Task: estimate the HSE06 result for the point defect N_{O} (site 3 of 3) in Gd2Ge2O7 (C2/m) (1 in every 21 substituted).
Answer: calculated gap between filled and empty levels 3.110 eV, net spin moment of the cell 43 μB and largest spin moment on one atom 6.931 μB

Task: estimate the HSE06 result for the point defect Ti_{i}^{0} in Ti7MoC4 (R3m) (vs. pure elements, 24 atoms/cell) (remark: doubtful: it includes the strain energy of another functional's geometry).
Answer: defect formation energy 4.79 eV

Q: What does PBEsol give for MnB (I41/amd)?
A: The net moment is 0.74 μB per atom.
Measurements on MnB (Pnma) find a saturation moment per atom of 0.97 μB (0 K).

Task: estimate the HSE06 result for Mg2ZrTiO6 (R3).
Answer: calculated band gap 5.16 eV